{"compound": "antipolar Pbca phase of Hf₀.₇₅Zr₀.₂₅O₂ with Ca substituted on 6.25% of the cation sites and 3.12% of the O sites vacant for charge compensation", "system": "stress-free, Hf₂₃Zr₇Ca₂O₆₂ SQS supercell, one configuration", "method": "r²SCAN+rVV10", "effective CN of Ca": 5.8, "mean bond length around Ca [Å]": 2.309, "effective CN of Hf": 6.6, "mean bond length around Hf [Å]": 2.124, "effective CN of Zr": 6.6, "mean bond length around Zr [Å]": 2.150}